Computed values

Within r2SCAN+rVV10, C15 LuRh2 is found to have a solar absorptance of a flat surface of 33 %, a −ε1/ε2 at 633 nm of 0.50, a 633 nm reflectivity of 69 %, a visible light transmittance of a film 10 nm thick of 18 %, a variation of reflectance R with polarisation at 633 nm of 0 points and an average interband ε2 from 800 to 2500 nm of 61.1.

Within DFT (r2SCAN), Ba2 O6 Te1 Tl1 (space group Fm-3m) is found to have an optical transmission window width above the lowest-energy plasmon of 0.49 eV, a photon-energy span of the hyperbolic band of 0.00 eV, a C*ab of 13, a L* colour parameter of 41, an a* (CIE 1976 L*a*b*) of 12 and a b* color value (+ yellow, − blue) of 5.

Within hybrid DFT (HSE06), KGaSbH (space group P63mc) is found to have a computed Eg (direct) of 1.54 eV and a density of 3.82 g cm⁻³.

Within DFT (r2SCAN), ScOCl (scandium oxychloride) (space group Cmcm) is found to have an ω_max(Γ) without LO-TO splitting of 585 cm⁻¹, a wavenumber of the most intense Raman band in the 120–400 cm⁻¹ region of 198 cm⁻¹, a Raman scattering efficiency of the strongest peak in the 120–400 cm⁻¹ range of 119.9 10⁻⁹ per cm and steradian, a total Raman efficiency S_tot in the 120–400 cm⁻¹ window without LO lines of 267.2 10⁻⁹ per cm and steradian and an area of the most intense Raman band in the 120–400 cm⁻¹ range as a percentage of the full-spectrum area of 31 %.

Within r2SCAN+rVV10, strontium tantalum nitride (Sr2TaN3) (space group Cmc2_1) is found to have a density of 6.90 g cm⁻³, a decomposition energy ΔEd (compound minus competing phases) of 21 meV per atom and a cohesive energy Ec of 5.82 eV per atom.

barium ruthenium antimonide (BaRuSb3) (space group I4mm) was studied in r2SCAN+rVV10, where its density equals 7.61 g cm⁻³, its decomposition energy ΔEd (compound minus competing phases) equals 79 meV per atom, its cohesive energy Ec equals 4.05 eV per atom and its N(EF) equals 0.46 per eV per atom.

Ag2 Br2 Hg1 I2 (space group C2) was studied in DFT (r2SCAN), where its density equals 5.61 g cm⁻³, its decomposition energy ΔEd (compound minus competing phases) equals 17 meV per atom and its cohesive energy Ec equals 2.03 eV per atom.

Rb3AlCl6 (space group Fm-3m) was studied in DFT-LDA, where its attenuation length at a wavelength of 30.4 nm from time-dependent DFT equals 90.5 nm, its attenuation length at a wavelength of 58.4 nm from time-dependent DFT equals 10.2 nm, its R(30.4 nm) from TDDFT equals 0.45 %, its R(58.4 nm) from TDDFT equals 7.7 % and its absorption length ratio L_abs(30.4 nm)/L_abs(58.4 nm) equals 8.9.

palladium copper hydride (PdCuH) (space group P4/mmm) was studied in linear response in PBEsol, where its λ equals 0.29.

thallium silver tantalum oxide (TlAgTa2O6) (space group Imm2) was studied in DFT (r2SCAN), where its density equals 8.71 g cm⁻³ and its cohesive energy Ec equals 6.12 eV per atom.

rhodium iridium phosphide (RhIrP) (space group P4_2/mmc) was studied in DFT (r2SCAN), where its density equals 12.83 g cm⁻³, its decomposition energy ΔEd (compound minus competing phases) equals -1 meV per atom, its cohesive energy Ec equals 5.98 eV per atom and its N(EF) equals 0.27 per eV per atom.

Br2 Cs2 I2 Pb1 (space group I4/mmm) was studied in hybrid DFT (HSE06), where its computed band gap Eg equals 2.66 eV.